Computed values

HSE06-D3(BJ)//r²SCAN+rVV10 run on α-cristobalite SiO2(101) slab with 4.9 single Si–OH groups per square nanometer of surface, reaction O-AlMeCl* + H → O-AlMe* + HCl (ligand's removal by a hydrogen atom; following O-H* + AlMe2Cl → O-AlMeCl* + CH4; the grafted Al is bonded to one O and one OH of the surface), A_cell = 1.63 nm² (remark: not checked against measurements) finished: E_act (adsorbed reactants → TS) = 1.10 eV, transition-state energy relative to the separated reactants = 1.06 eV, E_a,rev (from adsorbed products) = 0.35 eV, largest energy rise from any state to any later state along the reaction coordinate, including product desorption = 1.10 eV